{"formula": "Ba5N2SeS", "sg": "Cm", "xc": "HSE06", "average distance from the Ba site to the atoms in its nearest-neighbour shell [Å]": 2.778}
{"formula": "orthorhombic Ba2GeO4", "sg": "No. 40", "xc": "r²SCAN", "remark": "doubtful: the result may have an error that comes from the set-up or the analysis", "average distance from the Ba site to the atoms in its nearest-neighbour shell [Å]": 2.660}